DFT results

BiCuAuAg [P3m1]; RPBE; N(E) within ~0.2 eV of EF 0.410 states/eV per atom; mean Fermi speed 7.773 10⁵ m/s
WNb [Cmmm]; PBEsol; N(E) within ~0.2 eV of EF 0.607 states/eV per atom; mean Fermi speed 7.689 10⁵ m/s; Hill shear modulus 88.28 GPa; modulus of elasticity (Hill average) 237.1 GPa
PbSn2Si [P21/m], in the Sn2GeSi lattice; PBEsol; N(E) within ~0.2 eV of EF 0.469 states/eV per atom
PdNiSi2 [P21], +4.5% equibiaxial strain in (100), other strain components zero; LAK; N(E) within ~0.2 eV of EF 0.260 states/eV per atom
TiTe2 [R3m]; RPBE (remark: doubtful); N(E) within ~0.2 eV of EF 0.492 states/eV per atom
3R-NbS2, +2.25% shear deformation between [0001] and [11-20]; PBE+D3(BJ); N(E) within ~0.2 eV of EF 0.858 states/eV per atom; mean Fermi speed 2.496 10⁵ m/s; energy relative to the unstrained structure 0.377 meV atom⁻¹; shear stress τ 0.301 GPa
Pt2Co3Mn3 [P4mm], uniaxially strained by +2.4% along [110], zero transverse strain; PBE (remark: not the ground state); N(E) within ~0.2 eV of EF 0.909 states/eV per atom; spin polarisation near the Fermi level -39.30 %; highest spin magnetic moment among all atomic sites 3.558 μB; energy relative to the unstrained structure 6.002 meV atom⁻¹; uniaxial tensile stress (negative in compression) 5.611 GPa
IrSrBaO4 [I4mm], under biaxial strain of +0.8% in the (001) plane; PBEsol; N(E) within ~0.2 eV of EF 0.549 states/eV per atom; energy relative to the unstrained structure 1.657 meV atom⁻¹; mean in-plane normal stress in the tension-positive convention 2.570 GPa
Ag3Ta [Pm-3m], uniaxially strained by +3% along [111], zero transverse strain; PBE; N(E) within ~0.2 eV of EF 1.920 states/eV per atom; uniaxial tensile stress (negative in compression) 4.790 GPa
GaBSb2 [C2/m]; r²SCAN; N(E) within ~0.2 eV of EF 0.410 states/eV per atom
AgCu4NiSn2 [R3m], at 8 GPa; WC; N(E) within ~0.2 eV of EF 0.294 states/eV per atom
HfTiSi [P63/mmc]; PBEsol (remark: doubtful); N(E) within ~0.2 eV of EF 0.358 states/eV per atom
K2TiMoO6 [P4/mmm], on the lattice of K2ZrMoO6; r²SCAN; N(E) within ~0.2 eV of EF 0.095 states/eV per atom
CoIr3Si4 [Pm]; PBE; N(E) within ~0.2 eV of EF 0.384 states/eV per atom
PtIr7 [Cmmm]; PBEsol+SOC; N(E) within ~0.2 eV of EF 1.053 states/eV per atom
LiAg3 [Cmmm], on the lattice of AuAg3; LDA; N(E) within ~0.2 eV of EF 0.306 states/eV per atom; mean Fermi speed 10.42 10⁵ m/s
Ag5Ba [P6/mmm], under biaxial strain of -0.8% in the (0001) plane; PBEsol (remark: doubtful); N(E) within ~0.2 eV of EF 0.470 states/eV per atom
Bi2GaTl [P-4m2], in the InGaBi2 lattice; PBE (remark: doubtful); N(E) within ~0.2 eV of EF 0.289 states/eV per atom
Fe2HfBaSi2 [P4mm]; WC; N(E) within ~0.2 eV of EF 0.781 states/eV per atom
ReMoS2Se2 [Cm], under biaxial strain of -0.8% in the (100) plane; PBE; N(E) within ~0.2 eV of EF 0.404 states/eV per atom
NbSe2, 2D slab, -0.75% in-plane biaxial strain; PBE; N(E) within ~0.2 eV of EF 0.896 states/eV per atom; energy relative to the unstrained structure 1.641 meV atom⁻¹; average in-plane stress (tensile positive) -0.919 N/m
Au2Na [Fd-3m], on the lattice of Au2Pb; r²SCAN; N(E) within ~0.2 eV of EF 0.254 states/eV per atom
TiSi [Fm-3m]; PBE; N(E) within ~0.2 eV of EF 0.302 states/eV per atom; mean Fermi speed 3.419 10⁵ m/s; free-carrier plasma energy averaged over all directions 2.300 eV; direction-averaged ρλ 35.88 10⁻¹⁶ Ω m²
SnNbS4 [P-6m2]; LDA; N(E) within ~0.2 eV of EF 0.520 states/eV per atom